{"formula": "Au2Rb3Cs3Br4", "sg": "C2/m, No. 12", "xc": "HSE06", "calculated electronic band gap [eV]": 3.79}
{"formula": "body-centered cubic molybdenum", "case": "-1.5% strain applied along the [001] axis", "xc": "LAK", "basal-plane ρλ [10⁻¹⁶ Ω m²]": 6.876, "ρλ figure of merit for c-axis transport [10⁻¹⁶ Ω m²]": 6.725, "ΔE vs. the undeformed cell [meV/atom]": 4.993, "axial stress under uniaxial loading (tensile positive) [GPa]": -6.369}
{"formula": "Mo2TaZrGe2", "sg": "P4mm, No. 99", "xc": "PBEsol", "cell volume per atom [A^3/atom]": 16.5}
{"formula": "AlNb2TaB8", "sg": "P6/mmm, No. 191", "xc": "PBEsol", "C33 [GPa]": 422.2, "C44 [GPa]": 122.4, "Poisson's ratio (Hill)": 0.227, "aggregate compressional wave velocity VP [km s⁻¹]": 8.133, "polycrystalline transverse sound velocity [km s⁻¹]": 4.832, "Debye temperature from elastic wave velocities [K]": 766.9}
{"formula": "CoGeN2", "sg": "P63/mmc, No. 194", "xc": "PBEsol", "B0 [GPa]": 208}
{"formula": "Mn2Mg2S3Se", "sg": "R3m, No. 160", "xc": "r²SCAN+rVV10", "remark": "not the ground state", "cell volume per atom [A^3/atom]": 23.0}
{"formula": "BiTaLi2O6", "sg": "R3, No. 146", "xc": "LDA", "electron band mass [m_e]": 0.74}
{"formula": "HgCd3Sb4P4", "sg": "R3m, No. 160", "xc": "PBEsol", "cell volume per atom [A^3/atom]": 22.6}
{"formula": "Al3Ir2La", "sg": "P6/mmm, No. 191", "xc": "MACE-MPA-0 (machine-learned potential)", "arithmetic mean of the Voigt and Reuss shear moduli [GPa]": 57.62, "Young's modulus E in the Hill approximation [GPa]": 149.0, "C11 [GPa]": 178.6, "C12 [GPa]": 70.35, "C13 [GPa]": 91.80, "C33 [GPa]": 226.8}
{"formula": "Zn3MgSe2Te2", "sg": "Pm, No. 6", "xc": "r²SCAN", "wavenumber of the lowest-lying optical phonon at the Brillouin zone centre (negative if imaginary) [cm-1]": 45.43}
{"formula": "GaHg2AgS4", "sg": "I-42m, No. 121", "xc": "PET-OMat-S (machine-learned potential)", "wavenumber of the lowest-lying optical phonon at the Brillouin zone centre (negative if imaginary) [cm-1]": 29.46}
{"formula": "GaGeSb", "sg": "R-3m, No. 166", "xc": "LDA", "density of states N(E) averaged over approximately EF ± 0.2 eV [states/eV per atom]": 0.107, "arithmetic mean of the Voigt and Reuss shear moduli [GPa]": 33.54, "Young's modulus E in the Hill approximation [GPa]": 84.47, "C11 [GPa]": 102.8, "C12 [GPa]": 37.18, "C13 [GPa]": 29.87}
{"formula": "Bi2Te2O7", "sg": "C2/m, No. 12", "case": "-2% strain applied along the [100] axis", "xc": "r²SCAN", "ΔE vs. the undeformed cell [meV/atom]": 1.987, "axial stress under uniaxial loading (tensile positive) [GPa]": -1.807}
{"formula": "H4NF", "sg": "P63mc", "case": "at 12 GPa", "xc": "MS1", "calculated Eg^dir [eV]": 6.815}
{"formula": "B2NAs", "sg": "P-4m2", "case": "+1.6% uniaxial strain along [001]", "xc": "HSE06", "average strain perpendicular to the loading direction [%]": -0.308}
{"formula": "HfSTe", "sg": "P3m1", "xc": "r²SCAN+D3(BJ)", "remark": "without LO-TO splitting", "highest Γ-point phonon frequency [cm-1]": 297}
{"formula": "Pt5Pd", "sg": "C2/m, No. 12", "xc": "r²SCAN", "wavenumber of the lowest-lying optical phonon at the Brillouin zone centre (negative if imaginary) [cm-1]": 63.39}
{"formula": "Sn3NiCa", "sg": "I4mm, No. 107", "xc": "HISS+SOC", "cell volume per atom [A^3/atom]": 23.4}
{"formula": "Al5P2As2Sb", "sg": "Imm2, No. 44", "xc": "B3LYP", "calculated electronic band gap [eV]": 2.27}
{"formula": "RuPtW", "sg": "P4/nmm, No. 129", "xc": "WC", "density of states N(E) averaged over approximately EF ± 0.2 eV [states/eV per atom]": 0.616}
{"formula": "PtSn2HfS8", "sg": "C2/m, No. 12", "xc": "r²SCAN", "ΔEf [eV per atom]": -0.79}
{"formula": "TaMo2Pt", "sg": "Ama2", "xc": "PBEsol", "ΔEf [eV per atom]": -0.25}
{"formula": "AlGa3InAs2Sb3", "sg": "Cm, No. 8", "xc": "MACE-MPA-0+D3(BJ) (machine-learned potential)", "aggregate compressional wave velocity VP [km s⁻¹]": 4.106, "polycrystalline transverse sound velocity [km s⁻¹]": 2.162, "Debye temperature from elastic wave velocities [K]": 239.3}
{"formula": "monoclinic indium(II) selenide", "xc": "r²SCAN+D3(BJ)", "ρ [g cm⁻³]": 5.991, "mean distance to the closest neighbouring atom [angstrom]": 2.678, "a-axis length [angstrom]": 11.73, "unit-cell parameter b [angstrom]": 4.104, "conventional unit-cell parameter β [deg]": 110.3, "shortest In nearest-neighbor distance [angstrom]": 2.678, "observed": "InSe (phase not stated): density = 5.55 g/cm³"}
{"formula": "YBa3", "sg": "P-6m2, No. 187", "xc": "PBEsol", "ρ [g cm⁻³]": 4.447, "mean distance to the closest neighbouring atom [angstrom]": 3.868, "a-axis length [angstrom]": 4.044, "c [angstrom]": 13.21, "mean bond length between the Y site and its 12 nearest neighbours [angstrom]": 3.927}
{"formula": "VAlCa2O6", "sg": "Fm-3m, No. 225", "xc": "PET-MAD-S 1.6 (machine-learned potential)", "wavenumber of the lowest-lying optical phonon at the Brillouin zone centre (negative if imaginary) [cm-1]": -166.6}
{"formula": "NbTi2ZrN4", "sg": "R3m, No. 160", "xc": "HSE06", "calculated electronic band gap [eV]": 0.00}
{"formula": "AgNi2V", "sg": "P4/mmm, No. 123", "xc": "r²SCAN+rVV10", "density of states N(E) averaged over approximately EF ± 0.2 eV [states/eV per atom]": 0.930}
{"formula": "Ca2ZrSnN4", "sg": "P2/m", "xc": "MACE-MPA-0 (machine-learned potential)", "cell volume per atom [A^3/atom]": 13.5}
{"formula": "MoKCl6", "sg": "R-3, No. 148", "xc": "PET-OMat-S (machine-learned potential)", "wavenumber of the lowest-lying optical phonon at the Brillouin zone centre (negative if imaginary) [cm-1]": 38.44}
{"formula": "BAl2N3", "sg": "Cc, No. 9", "case": "(100) biaxial strain, ε = -1%", "xc": "r²SCAN+D4", "mean electronic dielectric constant ε∞": 4.465, "zero-frequency electronic refractive index (directional average)": 2.113}
{"formula": "Cu2AgNi", "sg": "P4mm, No. 99", "xc": "vdW-DF2", "remark": "doubtful: it relaxed to a cell whose proportions differ from the given one's by over 8%", "ΔEf [eV per atom]": 0.11}